[r2SCAN meta-GGA] wurtzite ZnO (P63mc), S on O's site, charge 0, C3v symmetry, local vibrational mode: the 2nd highest of 2, mainly a stretch of Zn-S, in a phonon gap (remark: its lab check passed, but had no case like this): harmonic wavenumber = 350 cm-1, harmonic wavenumber (³⁴S in place of ³²S at the defect's S) = 344 cm-1
[HSE06 hybrid DFT] h-BN (P63/mmc), C on N's site next to C on N's site, at the measured lattice, charge +1, spin 1/2, about C2v symmetry, nucleus: B with 3 N at 1.44 Å, 3.9 Å from the atom with the most spin: quadrupole coupling eQVzz/h of ¹¹B = 3.76 MHz, field-gradient asymmetry η = 0.07, net spin on the atom (in its Voronoi cell) = -0.002 electrons, net s spin on the atom (in its PAW sphere) = -0.001 electrons, net p spin on the atom (in its PAW sphere) = -0.003 electrons